DFT results

A Zn atom (bonded to 4 O; 3.29 Å from the defect) at an O vacancy with one H 4.1 Å away (charge -1; as H on metal; the missing O was bonded to 2 In and 2 Zn; the metals nearest to the vacant site are Zn at 1.6 Å, In at 1.8 Å, In at 2.5 Å, In at 3.1 Å and Zn at 3.3 Å) in amorphous In-Zn oxide (In:Zn = 1:1) was studied in LAK on r2SCAN geometries (remark: such values missed their lab check; a learned potential made the glass; metals trap two of the electrons, and in HSE06 such forms are almost never as stable as charge +1), where its quadrupole coupling C_Q of ⁶⁷Zn equals 28.0 MHz.
Within DFT (r2SCAN), a Zn atom (bonded to 4 O; 3.75 Å from the defect) at interstitial H (charge -1; as H on metal; nearest metals Zn at 1.6 Å, Zn at 1.7 Å, Zn at 2.8 Å, Zn at 3.1 Å and Zn at 3.2 Å) in amorphous indium zinc oxide with an atomic In:Zn ratio of 1:3 (remark: such values missed their lab check; a learned potential made the glass; usually not the lowest form at this charge; includes a lasting rearrangement of the glass) is found to have a quadrupole coupling C_Q of ⁶⁷Zn of 20.6 MHz and a field-gradient asymmetry η of 0.70.
Within HSE06 on r2SCAN geometries, a Zn atom (bonded to 3 O and 1 H; to 4 O without the defect; 1.79 Å from the defect) at an O vacancy holding one H (charge -1; as H on metal; the missing O was bonded to 1 In and 2 Zn; nearest metals Zn at 1.2 Å, In at 1.8 Å, Zn at 2.0 Å, Zn at 3.2 Å and Zn at 3.3 Å) in non-crystalline In–Ga–Zn oxide with [In]:[Ga]:[Zn] = 2:1:3 (remark: such values missed their lab check; a learned potential made the glass; it may ionize in a larger cell; metals trap two of the electrons, and in HSE06 such forms are almost never as stable as charge +1) is found to have a quadrupole coupling C_Q of ⁶⁷Zn of -19.4 MHz.
A Zn atom (neighbours O at 1.90, 1.92 and 2.00 Å; H at 1.69 Å; nearest metal Zn at 2.77 Å; 1.69 Å from the defect) at interstitial H (charge -1; as H on metal; nearest metals Zn at 1.7 Å, Ga at 1.8 Å, Zn at 2.2 Å, Zn at 3.0 Å and Zn at 3.1 Å) in amorphous gallium zinc oxide with an atomic Ga:Zn ratio of 1:5 was studied in LAK on r2SCAN geometries (remark: such values missed their lab check; a learned potential made the glass; usually not the lowest form at this charge), where its quadrupole coupling C_Q of ⁶⁷Zn equals 18.3 MHz and its field-gradient asymmetry η equals 0.61.
Within LAK on r2SCAN geometries, a Zn atom (bonded to 5 O; 3.79 Å from the defect) at an O vacancy holding one H (charge +1; as H on metal; the missing O was bonded to 3 In and 1 Zn; nearest metals In at 2.0 Å, Zn at 2.2 Å, In at 2.2 Å, In at 2.7 Å and Zn at 3.3 Å) in amorphous indium zinc oxide with an atomic In:Zn ratio of 2:1 (remark: such values missed their lab check; a learned potential made the glass) is found to have a quadrupole coupling C_Q of ⁶⁷Zn of 20.3 MHz.
A Zn atom (bonded to 5 O at 1.96 to 2.23 Å) in amorphous gallium zinc oxide with an atomic Ga:Zn ratio of 2:1 (no defects, quench #3) was studied in LAK on r2SCAN geometries (remark: such values missed their lab check; a learned potential made the glass), where its quadrupole coupling C_Q of ⁶⁷Zn equals 24.0 MHz.
A Zn atom (bonded to 5 O; 3.92 Å from the defect) at an O vacancy (charge 0; the missing O was bonded to 1 In and 2 Ga; nearest metals Ga at 1.5 Å, In at 1.9 Å, Ga at 2.4 Å, Ga at 3.3 Å and Ga at 3.7 Å) in non-crystalline In–Ga–Zn oxide with [In]:[Ga]:[Zn] = 2:3:1 was studied in HSE06 on r2SCAN geometries (remark: such values missed their lab check; a learned potential made the glass), where its quadrupole coupling C_Q of ⁶⁷Zn equals 14.2 MHz.
Within DFT (r2SCAN), a Zn atom (neighbours O at 1.92, 1.93 and 2.06 Å; H at 1.65 Å; nearest metal Zn at 2.92 Å; 1.65 Å from the defect) at interstitial H (charge -1; as H on metal; nearest metals Zn at 1.6 Å, Ga at 1.8 Å, Ga at 2.6 Å, Ga at 3.2 Å and In at 3.2 Å) in non-crystalline In–Ga–Zn oxide with [In]:[Ga]:[Zn] = 1:2:1 (remark: such values missed their lab check; a learned potential made the glass; usually not the lowest form at this charge; includes a lasting rearrangement of the glass) is found to have a quadrupole coupling C_Q of ⁶⁷Zn of 27.9 MHz and a field-gradient asymmetry η of 0.60.
Within r2SCAN with semicore states, a Zn atom (bonded to 4 O at 1.88 to 2.11 Å) in amorphous gallium zinc oxide with an atomic Ga:Zn ratio of 1:1 (no defects, quench #7) (remark: such values missed their lab check; a learned potential made the glass) is found to have a quadrupole coupling C_Q of ⁶⁷Zn of 23.4 MHz.
A Zn atom (bonded to 4 O; 3.39 Å from the defect) at an O vacancy with one H 2.3 Å away (charge +1; as H on metal; the missing O was bonded to 1 In, 1 Ga and 2 Zn; the metals nearest to the vacant site are Ga at 2.0 Å, Zn at 2.2 Å, Zn at 2.4 Å, In at 3.0 Å and Ga at 3.1 Å) in amorphous InGaZnO4 (a-InGaZnO4) was studied in LAK on r2SCAN geometries (remark: such values missed their lab check; a learned potential made the glass; the sign means little, as η is near 1), where its quadrupole coupling C_Q of ⁶⁷Zn equals 28.1 MHz.
Within HSE06 on r2SCAN geometries, a Zn atom (bonded to 4 O; to 3 O without the defect; 2.51 Å from the defect) at an O vacancy holding one H (charge -1; as H on metal; the missing O was bonded to 3 Ga; nearest metals Ga at 1.5 Å, Ga at 1.9 Å, Ga at 2.0 Å, Zn at 2.5 Å and Zn at 3.4 Å) in amorphous gallium zinc oxide with an atomic Ga:Zn ratio of 1:2 (remark: such values missed their lab check; a learned potential made the glass; it may ionize in a larger cell; metals trap two of the electrons, and in HSE06 such forms are almost never as stable as charge +1) is found to have a quadrupole coupling C_Q of ⁶⁷Zn of 36.3 MHz.
A Zn atom (bonded to 4 O at 1.96 to 2.02 Å) in non-crystalline In–Ga–Zn oxide with [In]:[Ga]:[Zn] = 1:3:6 (no defects, quench #8) was studied in LAK on r2SCAN geometries (remark: such values missed their lab check; a learned potential made the glass), where its quadrupole coupling C_Q of ⁶⁷Zn equals 33.9 MHz.